First-principles data

formula	space group	case	theory	remark	result
gas-phase reaction Zn(SMe)2 → Zn(SMe) + SMe	-	-	PBE0-D3(BJ)	-	R(Zn-S_LG) in the reactant, LG = leaving group 2.143 angstrom; Wiberg-Mayer bond order to the leaving group (total) 0.57; compliance-based force constant of the bond that breaks 217 N/m; Q_Bader(L), L = leaving ligand, reactant geometry -0.42 e; non-ZPE-corrected dissociation energy to fragments in their unrelaxed geometries 326 kJ mol⁻¹
a-HfO2 with a surface OH coverage of 6.7 per nm²	-	tetrakis(dimethylamido)hafnium adsorbed on a full inhibitor layer of trichloro(propyl)silane (bound by Si(nPr)Cl3 + H* → SiC3H7Cl2* + HCl; 2.5 per nm²), less one molecule per cell,, 1.19 nm² cell	transition-state theory on HSE06-D3(BJ)//r²SCAN+rVV10	not checked against measurements; one patch of a glass that a learned potential made; with estimated vibrations	Arrhenius E_a for molecular desorption at 250 °C 1.03 eV; log10 of the molecular desorption rate constant in s⁻¹ at 150 °C 6.8; log10 of the molecular desorption rate constant in s⁻¹ at 250 °C 9.2; log10 of the molecular desorption rate constant in s⁻¹ at 350 °C 10.8
amorphous In-Ga-Zn oxide (In:Ga:Zn = 5:1:6)	-	H atom (neighbours Ga at 1.57 Å (which has 3 O), Zn at 1.72 Å (3 O); nearest O at 2.48 and 2.59 Å) at an O vacancy holding one H (charge -1; as H on metal; the missing O was bonded to 1 In, 1 Ga and 1 Zn; nearest metals In at 1.7 Å, In at 2.0 Å, In at 2.3 Å, Zn at 2.3 Å and Zn at 3.7 Å)	DFT-r2SCAN	such values missed their lab check, which had only other elements; a learned potential made the glass; the structure isn't a minimum in HSE06; metals trap two of the electrons, and in HSE06 such forms are almost never as stable as charge +1	²H quadrupole coupling constant C_Q 0.095 MHz; asymmetry parameter of the nuclear quadrupole interaction 0.15
clean (0001) surface of ruthenium	-	reaction MoCl5 → MoCl4* + Cl* at a full inhibitor layer of acetic acid (bound by AcOH → C2H3O2* + ½ H2; 7.6 per nm²), 1.57 nm² cell	r²SCAN+rVV10	not checked against measurements; the adsorbed precursor is ionized, so this holds only at about one per cell; the inhibitors move aside, over an unknown barrier	barrier height measured from the adsorbed state 2.22 eV
ordered In0.125Al0.875N	No. 8	zirconium-on-indium substitution (ZrIn), an ordered alloy	DD-RSH-CAM	-	shortest Zr–N separation, defect charge +1 2.01 angstrom; magnitude of the Zr displacement from its lattice site for defect charge +1 0.05 angstrom
F adatom on free-standing monolayer h-BN	-	-	r²SCAN+rVV10 + spin-orbit coupling	the conduction band edge is a weakly bound state; such values missed their lab check	(0/-1) charge transition level below the CBM 4.12 eV
SiHF3 adsorbate on Ir(211)	-	-	rev-vdW-DF2	-	ΔZPVE on adsorption 0.01 eV; q_ads (Bader) -0.04 e; ΔΦ_ads at an area of 1.09 nm² per adsorbate 0.11 eV; top harmonic vibrational frequency of the adsorbed species 2278 1/cm
polar orthorhombic ZrO2 (space group Pca2_1) with 6.25% of the cations replaced by Lu and 6.25% by Nb	-	stress-free, one quasi-random Zr28Lu2Nb2O64 cell, uniform polarization reversal with oxygen crossing the cation planes, through Pbcm	HSE06 on r²SCAN+rVV10 geometries	-	calculated bandgap energy (at the transition state) 4.75 eV
the gas-phase dissociative electron attachment e⁻ + Ti(MeCp)Br3 → TiBr3⁻ + MeCp	-	-	r²SCAN-D4//ωB97X-D3(BJ)	not checked against measurements	reaction threshold energy from thermochemistry at 0 K 1.19 eV
CH2N(a) → CH2(a) + N(a) on the Cu(111) facet	-	-	harmonic transition-state theory on RPBE//rev-vdW-DF2	-	log10 k_fwd (s⁻¹) at 200 °C -12.8; log10 k_fwd (s⁻¹) at 300 °C -8.4; log10 k_fwd (s⁻¹) at 400 °C -5.4; log₁₀(k_−1/s⁻¹), reverse step, per site with θ = 1 for each reacting adsorbate, T = 300 °C 8.9
glassy InGaZnO4	-	Ga atom (with a share of the trapped electrons; neighbours O at 1.85, 1.86 and 1.93 Å; nearest metal Zn at 2.50 Å; 2.21 Å from the defect) at interstitial H (charge -1; as a hydroxyl; nearest metals Ga at 2.2 Å, Zn at 2.3 Å, Ga at 2.7 Å, Ga at 2.7 Å and In at 3.0 Å)	r²SCAN ΔSCF	not checked against measurements; a learned potential made the glass; metals trap two of the electrons, and in HSE06 such forms are almost never as stable as charge +1; without the cell's charged background, about 0.2 eV higher per unit of positive charge	Ga 2p BE shift vs. mean Ga BE of the defect-free film -0.35 eV
trisilylamine adsorbed on W(110), with half a layer of O in threefold hollows (2×1)	-	coverage 0.88 per nm², intact	r²SCAN+rVV10	at best metastable, as a reacted form is lower in r2SCAN+rVV10	adsorbate net charge from Bader analysis 0.10 e; Φ(with adsorbate) − Φ(without adsorbate) -0.85 eV